Crystal, Symmetry, System, Functional, Remark, Result
substitutional In on the Al site at the 180° domain wall lying in the (11-20) plane of wurtzite AlN, -, "wall: armchair IDB, defect charge: 0, wall area per defect: 107 Å²", HSE06 on r²SCAN+rVV10 geometries, not checked against measurements, "defect binding energy at the domain wall, where positive values favour binding 0.015 eV; magnitude of the energy change of the defect from one domain to the other 0.000 eV"
amorphous InGaZnO4 surface at a coverage of 6.9 OH per nm², -, "intact adsorbed ZnMe2, adsorption density 0.86 nm⁻²", r²SCAN on r²SCAN+rVV10 geometries, "one small patch, and a learned potential made the glass; the surface is metastable, as it has a lower form", adsorption-induced vacuum level shift ΔE_vac (relative to the surface without adsorbate) 0.04 eV
α-cristobalite SiO2(101) surface with 4.9 single silanol groups per nm², -, "N atom (in H3N2Ru; bonded to H, N and Ru; accepting an H bond from O) of the adsorbed product of the step O-Ru(C5H5)* + N2H4 → O-Ru(NHNH2)* + CpH (earlier: RuCp2 binds at O-H and loses Cp as CpH), adsorption density 0.61 nm⁻²", r²SCAN+rVV10, the product may have lower forms, "d(N–H) 1.02 Å; d_N-N 1.42 Å; d(N–Ru) 2.03 Å; length of the hydrogen bond accepted from oxygen, measured between H and the acceptor 1.68 Å; z coordinate relative to the highest non-hydrogen atom of the slab without adsorbate 1.6 Å"
cubic ruthenium monosilicide (RuSi), Pm-3m, "freestanding 0.82-nm-thick (110)-oriented thin film, number of atomic layers N = 4", DFT (r2SCAN), -, N(EF) 0.353 states/(eV atom)
gas-phase dissociation ZnEt(vinyl) → Zn(vinyl) + C2H5, -, -, B2GP-PLYP-D3(BJ)//ωB97X-D3(BJ), not checked against measurements, bond cleavage energy at 0 K 2.85 eV
In2O3 in the amorphous state, -, "O atom (bonded to 3 In; 2.33 Å from the defect) at interstitial H (charge +1; as a hydroxyl; nearest metals In at 2.7 Å, In at 2.7 Å, In at 2.7 Å, In at 2.8 Å and In at 2.9 Å)", LAK on r²SCAN geometries, such values missed their lab check; a learned potential made the glass, ¹⁷O quadrupole coupling constant (C_Q) 4.68 MHz
monoclinic hafnium oxide, P21/c, "Ti interstitial defect, most favourable atomic arrangement for each defect charge", hybrid DFT (HSE06), the spin is unsure; not checked against measurements, "lowest of the three principal elastic dipole components, charge +2, Fermi level pinned to the VBM (positive = lattice dilation) -0.8 eV; median eigenvalue of Pij for q = +2 and EF = Ev (positive = lattice expansion) 11.5 eV; maximum principal elastic dipole, charge +2, EF − E_VBM = 0 (positive for expansion) 21.5 eV"
hydroxylated α-Al2O3(0001) surface with 15.3 bridging OH groups per nm², -, "band of the O-H stretch of hydrogen-bonded OH bonded to two Al (the 2nd highest in wavenumber of 3 such; one mode per cell) at the reacting site after the step O-H* + SiMe3Cl → O-SiMe3* + HCl, computational cell 1.4 nm² in area", r²SCAN+rVV10, the product may have lower forms, "mean bond distance of the stretching bonds 0.961 Å; interatomic force constant along the bond axis, from the Cartesian Hessian 48.4 eV/Å²; H···O H-bond distance 2.00 Å"
Cu(dmap)2 adsorbed on Al-terminated θ-CuAl2(001) precovered with 5.5 CH3 per nm², -, "1.83 nm² cell, dmap: 1-dimethylamino-2-propoxide", rev-vdW-DF2, "the surface itself rearranges; the layer rearranges into a higher form than its reference, and a lower one may exist", Cu–N bond length in the adsorbate 2.06 Å
Si(100)-(2×1) slab with one OH at the same end of every dimer in a row and one H at the opposite end, -, "B atom (bonded to 3 H, and to O of the surface) of intact adsorbed BH3, adsorption density 0.85 nm⁻²", PBEsol ΔSCF on r²SCAN+rVV10 geometries, not checked against measurements, ΔBE(B 1s) vs. gas-phase BH3 (reference B bonded to 3 H) -4.56 eV
decomposition of surface-bound CH3C(C)CHC(CH3)CH2O to surface-bound CH3C(C)CHC(CH3)CHO and hydrogen adatom on Ru(0001), -, -, RPBE//rev-vdW-DF2, not checked against measurements, ΔEr (each adsorbed species calculated separately) -0.29 eV
reaction Rh(EtCp)(chd)* + O* → Rh(EtCp)* + cyclo[CH(O)CH2CH2CHCHCH]* on Rh(111), -, "chd: 1,3-cyclohexadiene", RPBE//rev-vdW-DF2, this method puts whole depositions too far uphill, ΔEr (each adsorbed species calculated separately) -1.27 eV